First-principles data

Crystal  Symmetry  Theory  V/N [Å3/atom]
Ca3La4  I4/mmm  DFT-PBEsol  36.9